PBEsol run on perovskite KNbO3, (110) film at 0% biaxial strain, space group R3m, pseudocubic axes a ≤ b, single domain at 0 K and fixed strain (remark: the same calculation in r2SCAN+rVV10 missed its lab check; the cell is polar, so this may be a frozen ferroelectric's response; one mode may be slightly unstable) finished: lowest principal static permittivity = 30.2, middle principal static permittivity = 51.6, highest principal static permittivity = 51.9
LDA run on perovskite BaTiO3:Mg,La (1 Mg_Ti + 2 La_Ba per 8 f.u.), lowest-energy arrangement found, fully relaxed cell, space group Amm2, pseudocubic a ≤ b ≤ c, monodomain at 0 K, strain held fixed (remark: the same calculation in r2SCAN+rVV10 missed its lab check; a very soft mode makes the permittivity uncertain along one axis; functionals disagree on whether it's polar; the cell is polar, so this may be a frozen ferroelectric's response) finished: lowest principal static permittivity = 56.8, middle principal static permittivity = 82.1, highest principal static permittivity = 790
r²SCAN+rVV10 with PBEsol's Born charges and ε∞ run on (La, Sc) co-doped Ruddlesden-Popper Sr5Ti4O13 (2 La on Sr sites and 2 Sc on Ti sites per 2 formula units), minimum-energy arrangement found, unstressed, SG P-1, Ruddlesden-Popper parent axes a ≤ b, single domain, T = 0 K, fixed strain (remark: this method missed its lab check) finished: lowest principal static permittivity = 30.5, middle principal static permittivity = 104, highest principal static permittivity = 130